DFT results

With LAK + Boltzmann transport with a constant relaxation time, we obtain for NiP (space group Pbca, #61) (r2SCAN-relaxed structure, a < c < b) (remark: the same calculation in r2SCAN missed its lab check on Hall coefficients for a constant mean free path; the mean Hall coefficient's sign depends on the scattering that is assumed) an initial slope dρ_H/dB of the ordinary Hall resistivity for B ∥ a at 295 K (negative if electron-like) of 7.61 ×10⁻¹⁰ m³/C, a 295 K ordinary Hall coeff. (low field, B along b, − for electrons, + for holes) of -0.315 ×10⁻¹⁰ m³/C, a low-field ordinary RH (295 K, H ∥ c) of -12.8 ×10⁻¹⁰ m³/C and a direction-averaged ordinary low-field Hall coefficient RH at 295 K (negative for electrons) of -1.83 ×10⁻¹⁰ m³/C.